Simulation summary

## ZrO2 (space group No. 12), neutral Zr vacancy defect (site 2 of 2), 36-atom host supercell, O-rich regime
PBEsol results
remark: doubtful: two programs disagree under PBEsol
E_form: 6.9 eV

## In2Cu2TeSeS2 (space group No. 1)
PBEsol results
volume: 24 Å³/atom

## NiCrCaAs2 (space group No. 119), Cu dopant on a Cr site, on 1 of 5 sublattice sites
BEEF-vdW results
remark: doubtful: it includes the strain energy of another functional's geometry
energy of substitution: 0.4 eV

## Ni5Pd2Co(001) surface (space group No. 71), 7.5 Å thin film
r2SCAN results
density of states within about 0.2 eV of the Fermi energy: 1.058 states/eV per atom
spin polarization near the Fermi level: -75.25 %
largest atomic spin magnetic moment: 1.927 Bohr magnetons

## Co6Ga5Ge (space group Cmmm), (010) surface, 6.0 Å film
PBEsol results
remark: doubtful
net magnetization: 0.0 μ_B/atom

## Ni2UAs2(100) surface (space group No. 129), 4.1 Å thin film
BEEF-vdW results
remark: doubtful
E_vac − E_F: 4.7 eV

## Al4Se3S3 (space group No. 8)
optB88-vdW results
electron effective mass m*: 0.57 m_0

## PdRb2O2(010) surface (space group No. 36), 22.3 Å thin film
SevenNet-0 (machine-learned potential) results
surface energy: 0.4 J m⁻²

## Ir7Y4Ge6 (space group No. 229), neutral Ir interstitial, 34-atom supercell
PBEsol results
density of states within about 0.4 eV of the Fermi energy: 0.380 states/eV per atom

## Pt4SnSe10 (space group No. 164), neutral antisite Se on the Pt sublattice (site 2 of 2), 45-atom host supercell, chemical potentials taken from the elemental phases
r2SCAN+D3(BJ) results
E_form: 2.0 eV

## PtCoMo6 (space group No. 123)
r2SCAN results
lattice parameter a: 3.916 Å
lattice parameter c: 7.721 Å

## BaMgSi (space group Pnma)
MACE-MPA-0 (machine-learned potential) results
Voigt–Reuss–Hill shear modulus: 18.05 GPa
Hill-averaged Young's modulus: 46.63 GPa
Poisson's ratio (Voigt–Reuss–Hill average): 0.292
v_L (polycrystal): 4.055 km/s
speed of sound (shear waves, polycrystal): 2.199 km/s
Θ_D (elastic): 240.2 K

## Cu2CoRuTi4(110) surface (space group No. 99), 4.3 Å thin film
r2SCAN results
remark: doubtful
net magnetization: 0.1 μ_B/atom

## TaTiN (space group No. 156), P dopant on a N site, on 1 of 9 sublattice sites
PBEsol results
density of states within about 0.4 eV of the Fermi energy: 0.392 states/eV per atom

## NbFr2SeBr5(100) surface (space group No. 107), 11.3 Å thin film
PBEsol results
surface energy: 0.1 J m⁻²

## GaPt2YGe (space group No. 129)
PBEsol results
remark: without LO-TO splitting
highest Γ-point phonon frequency: 271 cm^-1

## Ir3Ca5O12 (space group No. 189), Cl dopant on an O site (4-fold site), on 1 of 24 sublattice sites
LDA results
density of states within about 0.4 eV of the Fermi energy: 0.536 states/eV per atom

## Al6BAs7 (space group R3m)
r2SCAN results
lattice parameter a: 3.937 Å
lattice parameter c: 67.77 Å

## InNiZrSe3 (space group No. 63), Co dopant on a Ni site, on 1 of 6 sublattice sites
r2SCAN results
remark: doubtful
spin polarization near the Fermi level: 3.27 %
net spin magnetisation per cell: 3.085 Bohr magnetons
largest atomic spin magnetic moment: 2.123 Bohr magnetons

## PdHfGe (space group No. 157), Bi dopant on a Ge site (next to 6 Hf and 3 Pd), on 1 of 9 sublattice sites
PBEsol results
density of states within about 0.4 eV of the Fermi energy: 0.370 states/eV per atom

## PtPd2Ag6 (space group C2/m)
PBEsol results
lowest ω_opt(Γ) (< 0 if imaginary): 68.82 cm^-1

## SnGe7 (space group No. 44), Si dopant on a Ge site (site 7 of 7), on 1 of 28 sublattice sites
TPSS results
density of states within about 0.4 eV of the Fermi energy: 0.075 states/eV per atom

## Fe2Ga2S5 (space group P63/mmc), sheet, 2 layers
HSE06 results
remark: not the ground state
E_vac − E_VBM: 5.0 eV

## BiZr(001) surface (space group No. 129), 6.3 Å thin film
SG4 results
E_vac − E_F: 4.4 eV